First-principles data

TaNb4C5 (C2/m), -1.5% uniaxial strain along [010] by PET-OMAD-S (machine-learned potential) -> ΔE vs. the undeformed cell 2.587 meV/atom, stress along the uniaxial loading direction (positive for tension) -4.995 GPa
ordered Sc$_{0.5}$In$_{0.25}$Al$_{0.25}$N (P4/mmm), uniaxial strain ∥ [001]: -1.5%, transverse dimensions constant by GGA-PBEsol -> ΔE vs. the undeformed cell 2.931 meV/atom, stress along the uniaxial loading direction (positive for tension) -5.575 GPa
GeSiCSn (Pmn2$_{1}$), +1% [001] uniaxial strain by PBEsol+D3(BJ) -> ΔE vs. the undeformed cell 0.631 meV/atom, stress along the uniaxial loading direction (positive for tension) 1.131 GPa
PtAgPb (Imma), sheared by +1.5% between the [010] and [100] axes by PET-OMat-S (machine-learned potential) -> ΔE vs. the undeformed cell 0.223 meV/atom, shear stress σ$_{s}$ 0.236 GPa
GeSe, isolated sheet, in-plane strain: +0.75%, biaxial by PET-OMat-S (machine-learned potential) (remark: doubtful: it relaxed to a cell whose proportions differ from the given one's by over 8%) -> ΔE vs. the undeformed cell 0.586 meV/atom, average in-plane stress (tensile positive) 0.237 N/m
Sr2AlSbO6 (Fm-3m), +2.25% uniaxial strain along [110], other dimensions held by PET-OMat-S (machine-learned potential) -> ΔE vs. the undeformed cell 5.488 meV/atom, stress along the uniaxial loading direction (positive for tension) 6.294 GPa
ordered YTa$_{0.5}$Nb$_{0.5}$O$_{4}$ (C222), -1.2% [001] uniaxial strain by PET-MAD-S 1.6+D3(BJ) (machine-learned potential) -> ΔE vs. the undeformed cell 0.725 meV/atom, stress along the uniaxial loading direction (positive for tension) -1.246 GPa
MgNi$_{3}$O$_{4}$ (R$\bar{3}$m), -1.2% (11$\bar{2}$0) biaxial strain by PET-OMat-S (machine-learned potential) -> ΔE vs. the undeformed cell 2.661 meV/atom, average in-plane stress (tensile positive) -3.867 GPa
VO2 (I4/mmm), +0.5% biaxial strain in the (100) plane by MACE-MPA-0 (machine-learned potential) -> ΔE vs. the undeformed cell 0.212 meV/atom, average in-plane stress (tensile positive) 0.289 GPa
Si$_{2}$GeO$_{6}$ (C2), -3% (001) biaxial strain by rigid-ion Morse (force field) -> ΔE vs. the undeformed cell 6.105 meV/atom, average in-plane stress (tensile positive) -2.496 GPa
SiO2 (P6222), +1% uniaxial strain along [0001], other dimensions held by BKS (force field) -> ΔE vs. the undeformed cell 1.007 meV/atom, stress along the uniaxial loading direction (positive for tension) 2.331 GPa
CdZn$_{2}$SeTe$_{2}$ (Cm), -2.4% (010) biaxial strain by PET-OMat-S (machine-learned potential) -> ΔE vs. the undeformed cell 8.903 meV/atom, average in-plane stress (tensile positive) -2.039 GPa
CuAu-I ordered Ga$_{0.5}$In$_{0.5}$As (P$\bar{4}$m2), +1% biaxial strain in (001), no Poisson relaxation by GGA-PBEsol -> ΔE vs. the undeformed cell 1.987 meV/atom, average in-plane stress (tensile positive) 1.309 GPa
SnTe (Cmcm), uniaxial strain ∥ [100]: -1.5%, transverse dimensions constant by rev-vdW-DF2 -> ΔE vs. the undeformed cell 1.728 meV/atom, stress along the uniaxial loading direction (positive for tension) -1.143 GPa
ordered Ge$_{0.5}$Si$_{0.5}$O$_{2}$ (C2), +0.8% (001) biaxial strain by LDA -> ΔE vs. the undeformed cell 0.091 meV/atom, average in-plane stress (tensile positive) 0.496 GPa
InNbS$_{2}$Se$_{2}$ (Pm), uniaxial strain ∥ [001]: +1.5%, transverse dimensions constant by rev-vdW-DF2 -> ΔE vs. the undeformed cell 0.841 meV/atom, stress along the uniaxial loading direction (positive for tension) 0.818 GPa